Simulation summary

formula; theory; result
reaction SiCH3* + H* → CH4* + Si* on Si-terminated C49-TiSi2(021) (axes a < c < b); rev-vdW-DF2; "C-Si distance in the transition state (breaking bond) 2.19 Å; C-H distance in the transition state (forming bond) 1.38 Å; magnitude of the transition state's imaginary frequency (rigid slab) 1294 cm-1; net Bader charge on the adsorbate in the transition state -0.10 e; zero-point correction to the forward barrier -0.08 eV"
dissociation of adsorbed cyclo[C(CH₂CH₃)(SiH₂)CHCHCHCH] into adsorbed EtCp and SiH₂ on the Si-terminated (111) surface of NiSi₂; rev-vdW-DF2; "C-Si distance in the transition state (breaking bond) 2.22 Å; magnitude of the transition state's imaginary frequency (rigid slab) 265 cm-1; net Bader charge on the adsorbate in the transition state -1.00 e; zero-point correction to the forward barrier -0.05 eV"